[r2SCAN+U] FeIn2O4 in I41/amd: u_rms,∥c(Fe, 298 K) = 0.072 Å, u_rms of Fe perpendicular to c at 298 K = 0.097 Å, u_rms,∥c(In, 298 K) = 0.069 Å, u_rms of In perpendicular to c at 298 K = 0.071 Å, u_rms,∥c(O, 298 K) = 0.076 Å, u_rms of O perpendicular to c at 298 K = 0.078 Å
[r2SCAN+U] Ba5 Ho8 Mn4 O21 in I4/m: u_rms,∥c(O, 298 K) = 0.085 Å, u_rms of O perpendicular to c at 298 K = 0.087 Å